First-principles data

Task: estimate the PBEsol result for a single Al adatom on 1.5% biaxially tensile-strained Cu(100) (remark: not checked against measurements).
Answer: adatom migration barrier for hopping in the most favourable direction 0.561 eV and Ea (exchange mechanism, adatom with surface atom) 0.626 eV

Q: What does PBEsol give for one adsorbed V atom on an Ru(10-10) substrate (remark: the same calculation in r2SCAN+rVV10 missed its lab check on barriers)?
A: The adatom migration barrier for hopping in the most favourable direction is 0.282 eV and the ΔE_hop, second easiest direction is 0.875 eV.

Q: What does RPBE give for a single W adatom on the Mo(110) surface alloy with 25 at.% Pb in the outermost layer (remark: not checked against measurements; the adatom is metastable, as it's lower once it enters or rearranges the surface; the added element's arrangement is assumed)?
A: The adatom migration barrier for hopping in the most favourable direction is 1.771 eV and the Ea (exchange mechanism, adatom with surface atom) is 1.457 eV.

Task: estimate the rev-vdW-DF2 result for a single Os atom adsorbed on TiN(111) with a complete O overlayer at the bulk-continuation N sites (remark: the same calculation in r2SCAN+rVV10 missed its lab check on barriers; the adatom is metastable, as it's lower once it enters or rearranges the surface; an idealized termination).
Answer: adatom migration barrier for hopping in the most favourable direction 0.911 eV

Task: estimate the PBEsol result for a single Pb adatom on bare GaN(10-10) (remark: the same calculation in r2SCAN+rVV10 missed its lab check on barriers; assumes that the spin changes freely along the path).
Answer: adatom migration barrier for hopping in the most favourable direction 0.346 eV and ΔE_hop, second easiest direction 1.255 eV

Q: What does r2SCAN+rVV10 give for a single Zr adatom on Pt(100) (remark: this method missed its lab check on barriers)?
A: The adatom migration barrier for hopping in the most favourable direction is 1.453 eV and the Ea (exchange mechanism, adatom with surface atom) is 0.609 eV.

Task: estimate the r2SCAN+rVV10 result for a single Au adatom on 1.5% biaxially tensile-strained Co(0001) (remark: not checked against measurements).
Answer: adatom migration barrier for hopping in the most favourable direction 0.104 eV

Q: What does r2SCAN+rVV10 give for a single Ru atom adsorbed on a pseudomorphic Cu bilayer on W(110) (remark: not checked against measurements; the search for paths was incomplete; a lower route may have been missed; a lower site may have been missed; the adatom is metastable, as it's lower once it enters or rearranges the surface; it may sink or react before it hops; a saddle lies slightly off the traced path; the adatom is partly embedded, or the surface buckles under it; probably depends on the cell's size; functionals disagree on its spin; the added element's arrangement is assumed)?
A: The adatom migration barrier for hopping in the most favourable direction is 0.370 eV.

Task: estimate the RPBE result for a single W adatom on bare TaC(100) (remark: the same calculation in r2SCAN+rVV10 missed its lab check on barriers).
Answer: adatom migration barrier for hopping in the most favourable direction 0.437 eV

Task: estimate the PBEsol result for a single C adatom on Au(100) (remark: the same calculation in r2SCAN+rVV10 missed its lab check on barriers).
Answer: adatom migration barrier for hopping in the most favourable direction 0.698 eV

Task: estimate the HSE06//r2SCAN+rVV10 result for an isolated Si adatom on the bare InAs(110) surface (remark: the same calculation in r2SCAN+rVV10 missed its lab check on barriers; the adatom is metastable, as it's lower once it enters or rearranges the surface).
Answer: adatom migration barrier for hopping in the most favourable direction 0.592 eV and ΔE_hop, second easiest direction 1.070 eV

Task: estimate the r2SCAN+rVV10 result for the Ag adatom on single-layer 1T-HfS2 (remark: this method missed its lab check on barriers; may depend on the cell and k-mesh).
Answer: adatom migration barrier for hopping in the most favourable direction 0.159 eV